Crystal; Symmetry; Case; Functional; Result
YScZr6Cu4; No. 38; -; DFT-HSE06; density of states within about 0.4 eV of the Fermi level 0.724 states/eV per atom
Sc4Mn4PbSi3; No. 107; magnetic moments reversed on every other (101) plane; DFT-PBEsol; "density of states within about 0.4 eV of the Fermi level 0.845 states/eV per atom; largest spin moment on one atom 0.914 μB; energy relative to the ferromagnetic start -0.43 meV per Mn atom"
Sc3HfCo4; No. 47; magnetic moments reversed on every other (010) plane; DFT-r2SCAN; "density of states within about 0.4 eV of the Fermi level 0.525 states/eV per atom; largest spin moment on one atom 0.893 μB"
GaB5P6; No. 156; (10-10)-plane biaxial strain: +3%; MS-B86bl; density of states within about 0.4 eV of the Fermi level 0.065 states/eV per atom